Simulation summary

Task: estimate the a mean-field microkinetic model on r2SCAN+rVV10//rev-vdW-DF2 (worse than guessing on published processes) result for the thermal Ir ALD process (precursor: 1-ethylcyclopentadienyl-1,3-cyclohexadieneiridium(I), reactants: HI then H$_{2}$, substrate: Ir(111)) (doses: 10 Pa for 2 s then 100 Pa for 10 s then 100 Pa for 10 s, with 5 s purges, chd: 1,3-cyclohexadiene) (remark: this model missed its lab check; the model has no sink for the precursor's carbon, so any that stays limits growth; self-limited growth).
Answer: net per-cycle Ir growth at 400 °C 1.4 atoms/nm²